DFT results

PtAg in R-3m, (0001) face, d_slab = 9.4 Å by TM -> work function 4.8 eV
GaO, slab model of the (110) surface, around 9 Å in thickness by HSE06 -> work function 5.2 eV
Ta2Ru in I4/mmm, (001) face, d_slab = 14.5 Å by vdW-DF2 -> work function 4.5 eV
TaIr, (101) film, about 11 Å thick ({210} on the underlying cubic axes), with Co for the outermost Ir by r2SCAN -> work function 4.6 eV
TaNiP in Pnma, (100) surface, 6.0 Å film by r2SCAN+rVV10 -> work function 5.0 eV
LaCo2 in P6/mmm, (11-20) surface, 3.9 Å film by HISS (remark: doubtful) -> work function 3.2 eV
PdAuAl4, slab model of the (101) surface, roughly 14 Å in thickness, a {111} face of the cubic parent, outermost aluminum substituted with indium by optPBE-vdW -> work function 4.1 eV
InAl2 in P-3m1, (11-20) face, d_slab = 6.0 Å by LDA -> work function 4.3 eV
Mn2Ga2Si, slab model of the (0001) surface, film thickness ~10 Å, plane indexed on the ordered lattice, Al replacing the outermost Ga atoms by r2SCAN (remark: doubtful) -> work function 4.1 eV
Zr4PtAg in P4/mmm, (101) face, d_slab = 9.5 Å by r2SCAN+SOC -> work function 3.2 eV
MoRu2Co in P-6m2, (11-20) face, d_slab = 6.7 Å by PBEsol -> work function 4.3 eV
La2RuCo3 in P6_3/mmc, (10-10) face, d_slab = 8.9 Å by PBEsol -> work function 2.4 eV